With r2SCAN+rVV10, we obtain for the reaction GeH4(g) → GeH3* + H* (dissociative adsorption; GeH3 goes to the C atom and H to the Si atom) at an atom of a step's edge and a top atom bonded to it (bare Si and bare C) on H-covered 4H-SiC(0001̄) with bilayer steps, apart from the reacting sites (cell cross-section 2.62 nm² parallel to the surface) (remark: this method missed its lab check on barriers) an activation barrier relative to the adsorbed state of 0.35 eV, an energy of the transition state above the separated reactants of -0.03 eV, an activation energy of the reverse reaction of 2.86 eV and an overall kinetic barrier (largest cumulative energy climb between any state and a later one) of 0.35 eV.
With rev-vdW-DF2//r2SCAN+rVV10, we obtain for the reaction N2H4 → NH2* + NH2* (dissociative adsorption) on clean Ru(0001) (cell cross-section 1.01 nm² parallel to the surface) (remark: r2SCAN+rVV10 missed its lab check on barriers) an activation barrier relative to the adsorbed state of 0.31 eV, an energy of the transition state above the separated reactants of -1.40 eV and an activation energy of the reverse reaction of 1.91 eV.
Calculations on the ligand transfer F* + SiCl2(CH3)2 → Cl* + SiFCl(CH3)2, which hands Cl to a top Si atom (originally bonded to 3 O and 1 F) on low-cristobalite SiO₂(101) with 4.9 F per nm² (simulation cell with a 1.63 nm² cross-section parallel to the surface) with RPBE//r2SCAN+rVV10 (remark: r2SCAN+rVV10 missed its lab check on barriers) yield an activation barrier relative to the adsorbed state of 2.09 eV, a ΔE_TS (relative to the separated reactants) of 2.32 eV, a reverse activation barrier relative to the adsorbed products of 2.02 eV and an effective barrier including desorption, defined as the largest rise from any state to a later state of 2.32 eV.
With RPBE//r2SCAN+rVV10, we obtain for the ligand transfer F* + SOCl2 → Cl* + SOFCl, which hands Cl to a top Hf atom (originally bonded to 5 F and 1 O) on amorphous HfO₂ with 6.7 F/nm² (simulation cell with a 1.19 nm² cross-section parallel to the surface) (remark: r2SCAN+rVV10 missed its lab check on barriers; a higher saddle may lie on the way; a lower path may exist; one patch of a glass that a learned potential made; the barrier may be largely the molecule's release from another site; the surface is metastable, as it has a lower form) an activation barrier relative to the adsorbed state of 0.80 eV, a ΔE_TS (relative to the separated reactants) of 1.04 eV, a reverse activation barrier relative to the adsorbed products of 0.31 eV and an effective barrier including desorption, defined as the largest rise from any state to a later state of 1.04 eV.